K<sub>2</sub>NpI<sub>4</sub>Cl<sub>2</sub> (space group C2/m); r2SCAN+U; average Bader volume of K 25.7 Å³; average Bader volume of Np 20.1 Å³; average Bader volume of I 54.4 Å³; average Bader volume of Cl 36.8 Å³
triclinic MnLi2RbCl6 (space group P1); r2SCAN+U+rVV10; average Bader volume of Rb 25.9 Å³; average Bader volume of Li 4.0 Å³; average Bader volume of Mn 9.7 Å³; average Bader volume of Cl 31.4 Å³
Hf<sub>10</sub>C<sub>9</sub> (space group C2/c); r²SCAN; average Bader volume of Hf 12.3 Å³; average Bader volume of C 14.1 Å³
RhTe<sub>2</sub>S<sub>6</sub> (space group C2/m); r2SCAN+rVV10; average Bader volume of Rh 13.9 Å³; average Bader volume of Te 19.7 Å³; average Bader volume of S 25.1 Å³
Ag<sub>4</sub>CuF<sub>5</sub> (space group I4/m); r²SCAN; average Bader volume of Ag 17.6 Å³; average Bader volume of Cu 8.3 Å³; average Bader volume of F 12.3 Å³
triclinic CeSe2Br2 (space group P-1); r2SCAN+rVV10; average Bader volume of Ce 18.7 Å³; average Bader volume of Se 31.8 Å³; average Bader volume of Br 36.4 Å³
Ti<sub>3</sub>Pd<sub>4</sub>Sn<sub>2</sub> (space group P-3m1); r²SCAN; average Bader volume of Ti 11.3 Å³; average Bader volume of Pd 19.3 Å³; average Bader volume of Sn 19.2 Å³
PbO (space group Cmcm); r2SCAN+rVV10; average Bader volume of Pb 24.5 Å³; average Bader volume of O 13.7 Å³
K<sub>2</sub>Tl<sub>2</sub>CdCl<sub>6</sub> (space group C2/m); r2SCAN+rVV10; average Bader volume of K 21.0 Å³; average Bader volume of Tl 32.7 Å³; average Bader volume of Cd 16.1 Å³; average Bader volume of Cl 33.2 Å³
Mg<sub>2</sub>Zn<sub>3</sub>Al<sub>2</sub> (space group C2/m); r²SCAN; average Bader volume of Mg 6.1 Å³; average Bader volume of Zn 20.5 Å³; average Bader volume of Al 21.8 Å³
V<sub>4</sub>Fe<sub>3</sub>Ru (space group P4/mmm); r²SCAN; average Bader volume of V 10.2 Å³; average Bader volume of Fe 13.9 Å³; average Bader volume of Ru 18.7 Å³
LaZnIn2 (space group Cmcm); r²SCAN; average Bader volume of La 24.7 Å³; average Bader volume of Zn 20.2 Å³; average Bader volume of In 27.2 Å³
Sc<sub>5</sub>TaC<sub>4</sub> (space group C2/m); r²SCAN; average Bader volume of Sc 12.2 Å³; average Bader volume of Ta 11.6 Å³; average Bader volume of C 16.2 Å³
Mn<sub>2</sub>Pd<sub>4</sub>Cu<sub>3</sub> (space group C2/m); r²SCAN; average Bader volume of Mn 10.8 Å³; average Bader volume of Pd 16.5 Å³; average Bader volume of Cu 12.0 Å³
Hf<sub>3</sub>Ni<sub>6</sub>P<sub>5</sub> (space group Pmmn); r²SCAN; average Bader volume of Hf 12.7 Å³; average Bader volume of Ni 11.0 Å³; average Bader volume of P 15.5 Å³
C4H20B6N2O14 (space group P-1); r2SCAN+rVV10; average Bader volume of C 7.8 Å³; average Bader volume of H 3.6 Å³; average Bader volume of B 1.4 Å³; average Bader volume of O 16.6 Å³; average Bader volume of N 10.6 Å³
Fe<sub>5</sub>Si<sub>3</sub> (space group I4/mcm); r²SCAN; average Bader volume of Fe 10.8 Å³; average Bader volume of Si 12.2 Å³
CsK<sub>2</sub>ReO<sub>4</sub> (space group I-4); r²SCAN; average Bader volume of Cs 33.2 Å³; average Bader volume of K 21.4 Å³; average Bader volume of Re 20.8 Å³; average Bader volume of O 17.4 Å³
BiSn<sub>3</sub>Se<sub>6</sub> (space group P2<sub>1</sub>/m); r2SCAN+rVV10; average Bader volume of Bi 23.6 Å³; average Bader volume of Sn 21.1 Å³; average Bader volume of Se 31.5 Å³
CaFe<sub>4</sub>As<sub>3</sub> (space group Pnma); r²SCAN; average Bader volume of Ca 13.7 Å³; average Bader volume of Fe 12.1 Å³; average Bader volume of As 23.6 Å³
Ce<sub>5</sub>Si<sub>3</sub> (space group I4/mcm); r²SCAN; average Bader volume of Ce 23.9 Å³; average Bader volume of Si 26.8 Å³
Ra3MgNb2O9 (space group P-3m1); r²SCAN; average Bader volume of Ra 23.8 Å³; average Bader volume of Mg 5.0 Å³; average Bader volume of Nb 9.1 Å³; average Bader volume of O 13.4 Å³
YHfPd<sub>6</sub> (space group P4/mmm); r²SCAN; average Bader volume of Y 13.2 Å³; average Bader volume of Hf 12.4 Å³; average Bader volume of Pd 17.6 Å³
ScWB4 (space group P6/mmm); r²SCAN; average Bader volume of Sc 9.2 Å³; average Bader volume of W 12.1 Å³; average Bader volume of B 8.4 Å³
ordered Ba<sub>0.2</sub>Ca<sub>0.8</sub>Ag (space group P4/mmm); r²SCAN; average Bader volume of Ba 29.1 Å³; average Bader volume of Ca 15.3 Å³; average Bader volume of Ag 35.2 Å³
MgVI<sub>6</sub> (space group R-3m); r2SCAN+U+rVV10; average Bader volume of Mg 6.2 Å³; average Bader volume of V 10.9 Å³; average Bader volume of I 49.0 Å³
CsCaCrCl<sub>6</sub> (space group P312); r2SCAN+U+rVV10; average Bader volume of Cs 38.7 Å³; average Bader volume of Ca 13.1 Å³; average Bader volume of Cr 9.2 Å³; average Bader volume of Cl 32.7 Å³
La<sub>3</sub>Pt<sub>2</sub>Ga<sub>9</sub> (space group Immm); r²SCAN; average Bader volume of La 21.8 Å³; average Bader volume of Pt 23.9 Å³; average Bader volume of Ga 18.4 Å³
Ca<sub>2</sub>IrCuAl (space group Imm2); r²SCAN; average Bader volume of Ca 14.4 Å³; average Bader volume of Ir 36.3 Å³; average Bader volume of Cu 22.9 Å³; average Bader volume of Al 15.4 Å³
BiFeO4 (space group I41/a); r2SCAN+U; average Bader volume of Bi 12.3 Å³; average Bader volume of Fe 8.3 Å³; average Bader volume of O 12.1 Å³
In<sub>12</sub>Sn<sub>2</sub>Bi<sub>7</sub> (space group P-6); r2SCAN+rVV10; average Bader volume of In 27.1 Å³; average Bader volume of Sn 26.4 Å³; average Bader volume of Bi 32.5 Å³
AgMgPuCl<sub>6</sub> (space group P-31c); r2SCAN+U; average Bader volume of Ag 20.6 Å³; average Bader volume of Mg 5.5 Å³; average Bader volume of Pu 20.6 Å³; average Bader volume of Cl 30.8 Å³